Crystal  Space group  Functional  Remark  top zone-centre optical mode [1/cm]
monoclinic TlIClF  P21/m, monoclinic  r²SCAN+rVV10  without LO-TO splitting  339
RbBF4  F-43m  r²SCAN+rVV10  without LO-TO splitting  1069
LaAcI2Br4  Pm  r²SCAN+rVV10  without LO-TO splitting  150
monoclinic Hg2WTe2O8  C2/c, monoclinic  HSE06 hybrid DFT  without LO-TO splitting  966